Computed values

Ba₂PdGe (R3m, no. 160), (112̄0)-oriented surface, 9.0 Å thick film by WC (remark: doubtful: it includes the strain energy of another functional's geometry) → specific surface energy 0.7 J/m2
TaNb6Mo2 (C2/m), (100) surface, 19.5 Å film by HSEsol (remark: doubtful: it includes the strain energy of another functional's geometry) → specific surface energy 3.2 J/m2
IrGaGe₂ (Cmcm, no. 63), (010)-oriented surface, 12.8 Å thick film by OFR2 (remark: doubtful: it includes the strain energy of another functional's geometry) → specific surface energy 0.9 J/m2
CrCo (Pmma, no. 51), (001)-oriented surface, 8.6 Å thick film by MEAM (force field) → specific surface energy 1.8 J/m2
BaIrGa₂ (R3̄m, no. 166), (112̄0)-oriented surface, 12.8 Å thick film by PET-MAD-S 1.6 (machine-learned potential) → specific surface energy 1.0 J/m2
Sr₂LaAg₆ (P6/mmm, no. 191), (101̄0)-oriented surface, 14.2 Å thick film by DFT-HSE06 (remark: doubtful: it includes the strain energy of another functional's geometry) → specific surface energy 0.7 J/m2
LaZnAl (Imm2), (100) surface, 4.6 Å film by WC (remark: doubtful: it includes the strain energy of another functional's geometry) → specific surface energy 1.3 J/m2
BaAl₂Te₄ (P4/nbm, no. 125), (100)-oriented surface, 16.9 Å thick film by DFT-r2SCAN → specific surface energy 0.2 J/m2
ZrTi4Ir (C2/m), (100) surface, 12.1 Å film by HSE03 (remark: doubtful: it includes the strain energy of another functional's geometry) → specific surface energy 2.4 J/m2
Cu₂GeS₃ (Cmc2₁, no. 36), (110)-oriented surface, 11.1 Å thick film by DFT-r2SCAN → specific surface energy 0.4 J/m2
OsTe2 (Pnnm), (100) surface, 10.5 Å film by DFT-r2SCAN → specific surface energy 1.7 J/m2
SnTe₃ (P4/nmm, no. 129), (100)-oriented surface, 4.4 Å thick film by PBEsol+D3 (remark: doubtful: it includes the strain energy of another functional's geometry) → specific surface energy 0.5 J/m2